Simulation summary

amorphous LaAlO3, reaction Al-O + H2 → Al-H + H-O of one molecule with one Al-O bond, at one 1.78 Å bond picked for a low transition state, with the attacked Al bonded to 4 O, and the leaving O to 3 Al and 1 La at angles of 91°, 92° and 175° to the bond / PBE0-D3(BJ) on r2SCAN+rVV10 geometries (remark: a learned potential made the glass) / calculated gap of the cell at Γ (before the molecule comes) 6.04 eV / calculated gap of the cell at Γ (with the molecule beside it, before it reacts) 6.10 eV
HfSSe(Se-Hf-S)/ZrS2 on sliding AbC AcB → AbC BaC, HfSSe on top and its atoms listed from the bottom, stacking written from the bottom layer up, anion sites capitalized, lattice mismatch fully accommodated by strain / r2SCAN+rVV10 (remark: not checked against measurements) / interlayer binding energy (in AbC AcB stacking) 16.47 meV/Å² / sliding barrier (out of AbC AcB stacking) 14.28 meV per unit cell / sliding barrier per area (out of AbC AcB stacking) 1.216 meV/Å² / sliding barrier (out of AbC BaC stacking) 10.20 meV per unit cell / peak interlayer shear stress (out of AbC AcB stacking) 273 MPa
fluorinated monoclinic HfO2(001) surface with 7.6 bridging F atoms per nm², surface Hf atom (bonded to 4 O and 2 F, and to C of the adsorbate; 1.1 Å below the adsorbate-free surface's top heavy atom) beside intact adsorbed CO, surface coverage 0.95 nm⁻² / PBEsol ΔSCF on r2SCAN+rVV10 geometries (remark: its lab check passed, but had no case like this; one of several forms of this termination; the surface is metastable, as it has a lower form; its calibration, in a metal, may not carry over; less sure for a transition metal in a compound) / core-level Hf 4f7/2 binding energy (from the vacuum level of the adsorbate-free surface, calibrated to one measured line) 22.30 eV
surface-hydroxylated α-Al2O3(0001) with bridge-bonded OH at an areal density of 15.3 nm⁻², band of the symmetric Mo-F stretch of F bonded to Mo (one mode per cell) at the reacting site after the step O-MoF5* + H2O → O-MoF4(OH)* + HF (earlier: MoF6 binds at O-H and loses F as HF), 1.4 nm² surface cell / r2SCAN+rVV10 (remark: the product may have lower forms) / mean length of the stretching bonds 1.893 Å / Cartesian force constant between the bond's two atoms (along the bond) 17.6 eV/Å²
bare rutile SnO2(110), ordered monolayer of the sulfonic acid C12H26O3S (R-SO3H → RSO3* + H*, R = dodecyl, H* on a surface anion) / optB88-vdW on rev-vdW-DF2 geometries (remark: not checked against measurements; sensitive to the slab's thickness; a small difference, which magnifies errors) / reaction energy per added molecule (on going from 2.33 to 3.11 per nm², negative if favourable) -3.4 eV
homogeneous gas reaction in which Rh(CH2CHCH2)(CO)2 oxidatively adds SiHCl3 to afford RhH(CH2CHCH2)(SiCl3)(CO)2 / transition-state theory with Eckart tunneling on ωB97M-V//ωB97X-D3(BJ) (remark: this method missed its lab check on rates; overstated, as the saddle lies below the reactants; may be far slower at low pressure) / log10 of the reaction probability per collision (100 °C, high-pressure limit) -6.1 / log10 of the reaction probability per collision (200 °C, high-pressure limit) -6.1 / log10 of the reaction probability per collision (300 °C, high-pressure limit) -6.1 / log10 of the reaction probability per collision (400 °C, high-pressure limit) -6.1
amorphous Ga-Zn oxide (Ga:Zn = 2:1), Ga atom (bonded to 4 O; 3.62 Å from the defect) at an O vacancy (charge 0; the missing O was bonded to 2 Ga and 1 Zn; nearest metals Ga at 1.6 Å, Zn at 1.8 Å, Ga at 2.3 Å, Ga at 2.5 Å and Zn at 3.4 Å) / DFT-r2SCAN (remark: not checked against measurements; a learned potential made the glass; with the core hole its sign may differ) / initial-state Ga 1s binding-energy shift (relative to its element's mean in the defect-free film) 0.17 eV / initial-state Ga 1s binding-energy shift (relative to the same atom without the defect) 0.03 eV
wurtzite AlN with Si on 6.25% of the cation sites and compensating vacancies on 2.08% of the cation sites, (0001) film at -3% biaxial strain, one quasi-random Al44Si3N48 cell, lowest unconstrained path found for polarization reversal in 48 formula units / r2SCAN+rVV10 (remark: not checked against measurements) / switching barrier 80.5 meV per formula unit
aqueous-phase hydrolysis of the Ga-As linkage by water in the Ga(OH)2(H2O)-AsH2 cluster representing GaAs, hydrolysis pathway, in pure water, 3 extra water molecules treated explicitly / LC-ωPBE-D3(BJ)/SMD//B3LYP-D4 (remark: this method missed its lab check; includes the metal's uptake of water; the metal may hold too few waters) / Gibbs energy of the reactant complex relative to the separated reactants (25 °C) -0.3 kJ/mol / Gibbs energy of the product complex relative to the separated reactants (25 °C) 2.0 kJ/mol
2H-WSe2 (P63/mmc) with a substitutional C_Se density of 6.7×10²⁰ cm⁻³ (2.08% of the Se sublattice), non-SOC calculation, bulk layered phase, ordered array of charge-neutral dopants, undoped lattice constants from r2SCAN+rVV10 / TASK on r2SCAN+rVV10 geometries (remark: not checked against measurements) / energy of the conduction valley at 0.25 of the way from K to H relative to the band edge (undoped host) 0.097 eV / change on doping in the energy of the conduction valley at 0.25 of the way from K to H relative to the band edge -0.099 eV / depth of the valence valley at K below the valence band edge (undoped host) 0.222 eV
ScAl intermetallic (Pm-3m, no. 221), vacancy-mediated molybdenum diffusion, begun from Mo on an Sc site and an Sc vacancy, lowest pair configuration with Mo relocated to an Al site / optB86b-vdW on r2SCAN geometries (remark: not checked against measurements; the whole cell distorts, so it may depend on the cell's size; activation energies built on it missed their lab check) / migration barrier (in all three dimensions) 1.92 eV / top of the highest hop in which the guest moves (above the lowest guest-vacancy pair) 1.94 eV
amorphous multicomponent oxide with In, Ga and Zn cations in a mole ratio of 3:1:1, Zn atom (bonded to 4 O; 2.15 Å from the defect) at an O vacancy (charge +2; the missing O was bonded to 2 In and 2 Zn; nearest metals Zn at 2.1 Å, In at 2.2 Å, In at 2.4 Å, Zn at 3.1 Å and In at 3.8 Å) / DFT-r2SCAN (remark: such values missed their lab check; a learned potential made the glass) / quadrupole coupling C_Q of ⁶⁷Zn 26.6 MHz / field-gradient asymmetry η 0.65
thermal ALD of Mo on Mo(111) from Mo((CH3)3CN)2(N(CH3)2)2, then SiH4, doses: 10 Pa for 2 s then 100 Pa for 10 s, with 5 s purges / a mean-field microkinetic model on rev-vdW-DF2 (worse than guessing on published processes) (remark: this model missed its lab check; the model has no sink for the precursor's carbon, so any that stays limits growth; no growth of Mo, with solid MoSi2 favoured; that may be false, as this functional puts deposition too far uphill) / net Mo growth per cycle (300 °C) 0.00 atoms/nm² / net Mo growth per cycle (400 °C) 0.00 atoms/nm²
the product complex of the gas-phase protolysis Sc(acac)3 + HCl → Sc(acac)2Cl + Hacac, singlet; Hacac: acetylacetone (enol), acac: acetylacetonate / PBE0-D3(BJ)//ωB97X-D3(BJ) (remark: not checked against measurements) / enthalpy at 298 K relative to the separated reactants -39.5 kJ/mol
SiH3Cl(ads) → SiH3(ads) + Cl(ads) over Si-precovered (14.4 per nm²) Ru/Si-terminated RuSi(110) of the CsCl type, supercell area of 0.97 nm² / RPBE//rev-vdW-DF2 / energy of the transition state relative to the gas-phase reactant 1.21 eV
Ir(111) with one fcc-bound O atom per four top-layer Ir atoms (2×2 periodicity), O atom (bonded to C and Ti, and to Ir of the surface; one of 3 alike) of intact adsorbed Ti(OMe)4, surface coverage 0.98 nm⁻² / r2SCAN ΔSCF on r2SCAN+rVV10 geometries (remark: not checked against measurements; a bond of the surface opens) / core-level O 1s binding-energy shift (relative to O bonded to C and Ti in gaseous Ti(OMe)4, after adding the adsorbate-free surface's work function) -0.42 eV / initial-state part of the O 1s shift (relative to O bonded to C and Ti in gaseous Ti(OMe)4, after adding the adsorbate-free surface's work function) 2.07 eV / final-state (screening) part of the O 1s shift (relative to O bonded to C and Ti in gaseous Ti(OMe)4, after adding the adsorbate-free surface's work function) -2.49 eV